Simulation summary

Ir1 Mg1 O4 (space group P2/c, monoclinic), (010) face by r2SCAN -> E_vac − E_VBM 5.73 eV
In1 Y2 (space group P63/mmc, hexagonal) by r2SCAN -> bulk modulus 57 GPa
ScInTe3 (space group R3m), temperature: 300, grain: 1 by Boltzmann equation in r2SCAN+rVV10 -> Tr(κL)/3 at 300 K from DFT (r2SCAN) and the Boltzmann transport equation 4.40 W/(m K), minimum over directions of the lattice thermal conductivity κl at 300 K from r2SCAN Boltzmann transport 1.47 W/(m K), ratio of κL in the most conductive direction to that in the least conductive at 300 K (Boltzmann transport, r²SCAN) 3.99, mean fractional phonon linewidth at T = 300 K from r²SCAN Boltzmann transport calculations 1.23 %, fractional contribution of intermode tunnelling to κph at T = 300 K from the phonon Boltzmann equation in r2SCAN 0.90 %, r2SCAN-BTE mean phonon thermal conductivity κph at 300 K with 1 nm grains 0.269 W/(m K)
defect chalcopyrite ZnIn2Te4 by r2SCAN+rVV10 -> V/N 33.4 Å³ per atom
Al1 Cu1 S1 Te1 (space group Cc, monoclinic) by r2SCAN+rVV10 -> bulk modulus 72 GPa
O20 Sn7 Ti3 (space group Cmmm, orthorhombic) by HSE06, with a core hole and no reference -> average O 1s core-electron binding energy (CEBE) computed with a core hole in HSE06 526.88 eV
SiSe (space group C2/m) by r2SCAN -> V/N 27.6 Å³ per atom
CuInSiS4 (space group I-4) by r2SCAN -> density 3.64 g/cm^3, E_compound − E_competing phases -7 meV/atom, cohesive energy (E_coh) 3.95 eV/atom